SnSSe, 2D sheet, bilayer, one layer rotated by 180°, Se directly above S
functional: LDA
theoretical energy band gap: 0.4 eV

ScAlN2 (P3m1)
functional: PBEsol
cell length a: 3.327 angstrom
c: 5.118 angstrom
ρ: 3.383 g/cm^3
mean nearest-neighbor separation: 1.940 angstrom
average distance d_avg from Al to the 4 nearest atoms: 1.955 angstrom

TaAlAg2 (Pccm, orthorhombic), superlattice, 2/2 stacking
functional: PET-OMAD-S (machine-learned potential)
formation energy from the elements: 0.1 eV atom⁻¹

LiLaCdSb2 (Pmmm, orthorhombic)
functional: BLYP
DOS near EF (about ±0.4 eV): 0.409 states/eV per atom

Cd2ZnHgS2Se2 (P3m1, trigonal), superlattice, 3/3 stacking
functional: PBE
ρ: 5.567 g/cm^3
mean nearest-neighbor separation: 2.527 angstrom
cell length a: 4.214 angstrom
c: 41.49 angstrom
average distance d_avg from Hg to the 4 nearest atoms: 2.643 angstrom
average distance d_avg from Zn to the 4 nearest atoms: 2.499 angstrom

WS2 (tungsten disulfide), 2D sheet, bilayer, parallel stacking, S over S
functional: LDA
E_vac − E_VBM: 5.8 eV

NaLiTaNbO6 (R3, rhombohedral), superlattice, 1/1 stacking
functional: WC
theoretical energy band gap: 3.2 eV

Cd3ZnS2TeSe (Pm), 1 + 1 superlattice
functional: HSE06
theoretical energy band gap: 1.0 eV

Ti2AlC MAX phase (P63/mmc, hexagonal)
functional: PET-OMAD-S (machine-learned potential)
V/N: 14 A^3/atom

Co2NiPdSi3Ge (Pm, monoclinic), superlattice, 1/1 stacking
functional: PBE
average distance d_avg from Pd to the 10 nearest atoms: 2.625 angstrom
average distance d_avg from Ni to the 10 nearest atoms: 2.513 angstrom

ordered Hf0.5Zr0.5V2 (F-43m, cubic), superlattice, 1/1 stacking
functional: PET-OMat-S (machine-learned potential)
V/N: 16 A^3/atom

Rb2Li2SeS (P21/m, monoclinic), superlattice, 2/2 stacking
functional: HSE06@PBE
theoretical energy band gap: 3.5 eV

SnPbGeSi (P-4m2, tetragonal), superlattice, 4/4 stacking
functional: PBEsol
ρ: 6.106 g/cm^3
mean nearest-neighbor separation: 2.649 angstrom
cell length a: 4.340 angstrom
c: 24.63 angstrom
average distance d_avg from Sn to the 4 nearest atoms: 2.635 angstrom
average distance d_avg from Pb to the 4 nearest atoms: 2.687 angstrom

InGaSe2, sheet
functional: HSEsol
theoretical smallest direct gap: 2.425 eV

FeCoSb2PS (Pm, monoclinic), superlattice, 1/1 stacking
functional: LDA
V/N: 16 A^3/atom

Au3CuSn2Sb2 (P2), 2 + 2 superlattice
functional: r2SCAN
DOS near EF (about ±0.4 eV): 0.387 states/eV per atom

BiSbSe3, 2D sheet, bilayer, 0° twist, Se over deeper-lying Se
functional: HSE06+D3(BJ)
remark: doubtful
conduction band minimum below the vacuum level: 4.9 eV

PdAuSn4Bi4 (P2221, orthorhombic), superlattice, 2/2 stacking
functional: r2SCAN
ρ: 9.915 g/cm^3
mean nearest-neighbor separation: 2.865 angstrom
cell length a: 6.693 angstrom
unit cell dimension b: 12.23 angstrom
c: 6.606 angstrom
average distance d_avg from Sn to the 4 nearest atoms: 2.947 angstrom

SbNbC2, 2D sheet
functional: PBE+D3(BJ)
formation energy from the elements: 0.7 eV atom⁻¹

TaNbCN (P3m1, trigonal), superlattice, 2/2 stacking
functional: PBEsol
formation energy from the elements: -1.0 eV atom⁻¹

BAlSbAs (Pc, monoclinic), superlattice, 2/2 stacking
functional: PBEsol
formation energy from the elements: 0.2 eV atom⁻¹

NiCoSi (Pnma, orthorhombic)
functional: PBEsol
DOS near EF (about ±0.4 eV): 0.705 states/eV per atom

Tl2O, sheet
functional: r2SCAN
conduction band minimum below the vacuum level: 3.8 eV

GeSSe, 2D sheet, 2L, θ = 180°, S atop S
functional: PBEsol+D3
theoretical energy band gap: 0.0 eV